DFT results

Within rev-vdW-DF2, solid Dy(iPr-guan)3 (P-1 molecular crystal with 2 formula units in the primitive unit cell) is found to have an average Dy-N bond distance of 2.383 Å, an intermolecular d_min(H···H) of 2.18 Å, a min. intermol. C-H dist. of 2.77 Å and an intermolecular d_min(C···C) of 3.50 Å.